Al5Mn3 in I4/mmm, #139; DFT (r2SCAN); highest magnetic moment on any atom 3.16 μB; volume magnetization μ_0M 0.29 T; Fermi-level spin polarization magnitude 24 %; FM stabilisation energy against the most favourable competing order -40.9 meV per magnetic atom
chalcopyrite MgSiP2 in I-42d; DFT (r2SCAN); total magnetic moment per atom 0.00 μB per atom
AgVO5Se in Pbcm, #57; r2SCAN+U; atomic volume 13.7 Å3/atom
(001) stannite ZnCu2SiTe4 surface; DFT (r2SCAN); surface formation energy 0.38 J m⁻²